First-principles data

* LiH₃S₂ in C2/m, No. 12: r2SCAN+D3(BJ) m_e* 0.54 m₀
* MgSiP₂O₈ in C2/m, No. 12: WC m_e* 0.48 m₀
* CsBeBr3 in Cmc21: r2SCAN meta-GGA m_e* 0.36 m₀
* MgInAlS4 in I-4: DFT (PBEsol) m_e* 0.28 m₀
* Ca₂SeF₂ in I4/mmm, No. 139: r2SCAN meta-GGA (remark: doubtful) m_e* 0.59 m₀
* PSCl in P3m1, No. 156: DFT-LDA m_e* 0.69 m₀
* Cd₆SSe₄Te in P3m1, No. 156: r2SCAN meta-GGA m_e* 0.10 m₀
* K₂RbCsOI₂ in I4mm, No. 107: N12 m_e* 0.35 m₀
* CaSr₂O₃ in P3̄m1, No. 164: WC m_e* 0.53 m₀
* LuSrBaAsO₆ in F4̄3m, No. 216: mBEEF m_e* 0.39 m₀
* Cu2GeS3 in Cmc21: vdW-DF m_e* 0.14 m₀
* ZnBeI₂Br₂ in C2, No. 5: TASK (remark: doubtful) m_e* 1.16 m₀
* NbYSe₄ in I4₁/a, No. 88: TM m_e* 1.10 m₀
* CdZn₅Te₆ in P31m, No. 157: r2SCAN meta-GGA m_e* 0.11 m₀
* Li₂Na₂SSe in P4mm, No. 99: AK13 (remark: doubtful) m_e* 0.56 m₀
* Cd₄SnS₂Te₃ in R3m, No. 160: DFT (PBEsol) (remark: doubtful: the gap is so narrow that the bands may be inverted) m_e* 0.13 m₀
* RbLiO in F-43m: r2SCAN meta-GGA m_e* 0.43 m₀
* Tl₃KSr₂O₄ in Cm, No. 8: r2SCAN+D3(BJ) m_e* 0.56 m₀
* MgLu2HfO6 in R-3: DFT (PBEsol) m_e* 0.44 m₀
* BaLaAgS3 in Cmcm: r2SCAN meta-GGA m_e* 0.82 m₀
* NbIn₂CsTe₄ in I4̄2m, No. 121: LAK m_e* 0.83 m₀
* In4AlSbP4 in Imm2: DFT (PBEsol) m_e* 0.06 m₀
* AlZn₂NaS₄ in I4̄2m, No. 121: r2SCAN meta-GGA m_e* 0.24 m₀
* Al₅As₄Sb in I4̄m2, No. 119: mBJ m_e* 0.40 m₀
* CdNaKS₂ in I4̄m2, No. 119: r2SCAN+D3(BJ) m_e* 0.27 m₀
* WY₂N₄ in Fddd, No. 70: DFT (PBEsol) m_e* 0.34 m₀
* InSc₂LuN₄ in I4/mmm, No. 139: DFT (PBEsol) m_e* 0.28 m₀
* VAuO₃ in Cm, No. 8: DFT (PBEsol) m_e* 1.18 m₀
* Rb₂SiP₂ in Ibam, No. 72: DFT-LDA m_e* 0.57 m₀
* Be₆CdS₇ in R3m, No. 160: HSE06 hybrid DFT m_e* 0.40 m₀
* AlInLi₂Se₄ in I4̄2m, No. 121: r2SCAN+D3(BJ)-ATM m_e* 0.22 m₀
* Ba2Sr2Ti2Se7S in P1: DFT-LDA m_e* 1.67 m₀